Simulation summary

r2SCAN predicts that V$_{4}$CrRu$_{3}$ (Pmmm, orthorhombic) has a mean Bader basin volume V$_{Bader}$ of V of 9.8 Å³, a mean Bader basin volume V$_{Bader}$ of Cr of 12.9 Å³ and a mean Bader basin volume V$_{Bader}$ of Ru of 17.9 Å³.
r2SCAN predicts that Cs$_{2}$CaPd$_{3}$F$_{12}$ (R$\bar{3}$m, rhombohedral) has a mean Bader basin volume V$_{Bader}$ of Cs of 40.5 Å³, a mean Bader basin volume V$_{Bader}$ of Ca of 12.0 Å³, a mean Bader basin volume V$_{Bader}$ of Pd of 13.0 Å³ and a mean Bader basin volume V$_{Bader}$ of F of 15.7 Å³.
r2SCAN predicts that ScAu$_{8}$Zn$_{2}$ (C2/m, monoclinic) has a mean Bader basin volume V$_{Bader}$ of Sc of 10.1 Å³, a mean Bader basin volume V$_{Bader}$ of Au of 19.3 Å³ and a mean Bader basin volume V$_{Bader}$ of Zn of 11.4 Å³.
r2SCAN+rVV10 gives AuBi2Sb2 (C2/m) a mean Bader basin volume V$_{Bader}$ of Au of 24.6 Å³, a mean Bader basin volume V$_{Bader}$ of Bi of 30.0 Å³ and a mean Bader basin volume V$_{Bader}$ of Sb of 27.6 Å³.
r2SCAN+rVV10 predicts that C$_{18}$H$_{10}$FeN$_{6}$Pd (Pnnm, orthorhombic) has a mean Bader basin volume V$_{Bader}$ of Fe of 7.6 Å³, a mean Bader basin volume V$_{Bader}$ of Pd of 19.2 Å³, a mean Bader basin volume V$_{Bader}$ of C of 12.1 Å³, a mean Bader basin volume V$_{Bader}$ of N of 15.6 Å³ and a mean Bader basin volume V$_{Bader}$ of H of 6.6 Å³.
r2SCAN gives Li$_{2}$BiS$_{3}$ (P$\bar{1}$, triclinic) a mean Bader basin volume V$_{Bader}$ of Li of 3.9 Å³, a mean Bader basin volume V$_{Bader}$ of Bi of 24.2 Å³ and a mean Bader basin volume V$_{Bader}$ of S of 32.9 Å³.
r2SCAN+rVV10 gives rhenium tetrabromide (C2/m, monoclinic) a mean Bader basin volume V$_{Bader}$ of Re of 14.4 Å³ and a mean Bader basin volume V$_{Bader}$ of Br of 29.8 Å³.
r2SCAN gives Y5Ru4Si14 (P21/c) a mean Bader basin volume V$_{Bader}$ of Y of 14.8 Å³, a mean Bader basin volume V$_{Bader}$ of Ru of 19.2 Å³ and a mean Bader basin volume V$_{Bader}$ of Si of 17.9 Å³.
r2SCAN+U gives Cs$_{2}$Mn$_{3}$PuF$_{12}$ (C2/m, monoclinic) a mean Bader basin volume V$_{Bader}$ of Cs of 39.6 Å³, a mean Bader basin volume V$_{Bader}$ of Mn of 9.1 Å³, a mean Bader basin volume V$_{Bader}$ of Pu of 18.4 Å³ and a mean Bader basin volume V$_{Bader}$ of F of 16.3 Å³.
r2SCAN+U+rVV10 gives KTlMoCl$_{6}$ (P$\bar{3}$1c, trigonal) a mean Bader basin volume V$_{Bader}$ of K of 21.9 Å³, a mean Bader basin volume V$_{Bader}$ of Tl of 33.1 Å³, a mean Bader basin volume V$_{Bader}$ of Mo of 12.4 Å³ and a mean Bader basin volume V$_{Bader}$ of Cl of 33.0 Å³.
r2SCAN+U gives monoclinic Cl4 I2 K2 U1 (#12) a mean Bader basin volume V$_{Bader}$ of K of 23.3 Å³, a mean Bader basin volume V$_{Bader}$ of U of 19.7 Å³, a mean Bader basin volume V$_{Bader}$ of I of 55.2 Å³ and a mean Bader basin volume V$_{Bader}$ of Cl of 35.6 Å³.
r2SCAN predicts that Ni$_{8}$Ir$_{2}$Ga (C2/m, monoclinic) has a mean Bader basin volume V$_{Bader}$ of Ni of 10.5 Å³, a mean Bader basin volume V$_{Bader}$ of Ir of 15.5 Å³ and a mean Bader basin volume V$_{Bader}$ of Ga of 11.3 Å³.
r2SCAN gives Au$_{2}$CuGa (P4/mmm, tetragonal) a mean Bader basin volume V$_{Bader}$ of Au of 19.2 Å³, a mean Bader basin volume V$_{Bader}$ of Cu of 11.3 Å³ and a mean Bader basin volume V$_{Bader}$ of Ga of 12.2 Å³.
r2SCAN predicts that NpCo$_{2}$Ge$_{2}$ (I4/mmm, tetragonal) has a mean Bader basin volume V$_{Bader}$ of Np of 20.5 Å³, a mean Bader basin volume V$_{Bader}$ of Co of 13.3 Å³ and a mean Bader basin volume V$_{Bader}$ of Ge of 17.1 Å³.
r2SCAN+rVV10 predicts that Cs$_{2}$K$_{3}$NpS$_{6}$ (C2/m, monoclinic) has a mean Bader basin volume V$_{Bader}$ of Cs of 38.4 Å³, a mean Bader basin volume V$_{Bader}$ of K of 23.3 Å³, a mean Bader basin volume V$_{Bader}$ of Np of 16.8 Å³ and a mean Bader basin volume V$_{Bader}$ of S of 36.1 Å³.
r2SCAN+U+rVV10 predicts that VO(HPO$_{4}$)·2H$_{2}$O (P2$_{1}$/c, monoclinic) has a mean Bader basin volume V$_{Bader}$ of V of 7.1 Å³, a mean Bader basin volume V$_{Bader}$ of H of 1.7 Å³, a mean Bader basin volume V$_{Bader}$ of P of 2.8 Å³ and a mean Bader basin volume V$_{Bader}$ of O of 15.3 Å³.
r2SCAN gives Hg$_{3}$AsS$_{4}$Cl (P6$_{3}$mc, hexagonal) a mean Bader basin volume V$_{Bader}$ of Hg of 23.8 Å³, a mean Bader basin volume V$_{Bader}$ of As of 22.8 Å³, a mean Bader basin volume V$_{Bader}$ of S of 25.5 Å³ and a mean Bader basin volume V$_{Bader}$ of Cl of 30.1 Å³.
r2SCAN gives BaZnSn (P6$_{3}$/mmc, hexagonal) a mean Bader basin volume V$_{Bader}$ of Ba of 30.3 Å³, a mean Bader basin volume V$_{Bader}$ of Zn of 24.6 Å³ and a mean Bader basin volume V$_{Bader}$ of Sn of 40.2 Å³.
r2SCAN predicts that Ti2NiPtSn2 (Pm) has a mean Bader basin volume V$_{Bader}$ of Ti of 11.2 Å³, a mean Bader basin volume V$_{Bader}$ of Ni of 17.6 Å³, a mean Bader basin volume V$_{Bader}$ of Pt of 26.0 Å³ and a mean Bader basin volume V$_{Bader}$ of Sn of 22.5 Å³.
r2SCAN predicts that NaLa(SeO$_{4}$)$_{2}$ (P$\bar{1}$, triclinic) has a mean Bader basin volume V$_{Bader}$ of Na of 9.6 Å³, a mean Bader basin volume V$_{Bader}$ of La of 17.8 Å³, a mean Bader basin volume V$_{Bader}$ of Se of 8.2 Å³ and a mean Bader basin volume V$_{Bader}$ of O of 16.4 Å³.
r2SCAN gives BaMo$_{6}$Se$_{8}$ Chevrel phase a mean Bader basin volume V$_{Bader}$ of Ba of 26.6 Å³, a mean Bader basin volume V$_{Bader}$ of Mo of 14.4 Å³ and a mean Bader basin volume V$_{Bader}$ of Se of 28.1 Å³.
r2SCAN gives Sc$_{2}$Ni$_{4}$Zn$_{5}$ (Fmmm, orthorhombic) a mean Bader basin volume V$_{Bader}$ of Sc of 11.9 Å³, a mean Bader basin volume V$_{Bader}$ of Ni of 15.6 Å³ and a mean Bader basin volume V$_{Bader}$ of Zn of 15.0 Å³.
r2SCAN+U gives Tl4V3F10 (I4/mmm) a mean Bader basin volume V$_{Bader}$ of Tl of 26.5 Å³, a mean Bader basin volume V$_{Bader}$ of V of 9.9 Å³ and a mean Bader basin volume V$_{Bader}$ of F of 13.2 Å³.
r2SCAN+rVV10 gives Cs$_{2}$NaLuI$_{6}$ (Fm$\bar{3}$m, cubic) a mean Bader basin volume V$_{Bader}$ of Cs of 43.7 Å³, a mean Bader basin volume V$_{Bader}$ of Na of 9.4 Å³, a mean Bader basin volume V$_{Bader}$ of Lu of 14.9 Å³ and a mean Bader basin volume V$_{Bader}$ of I of 53.4 Å³.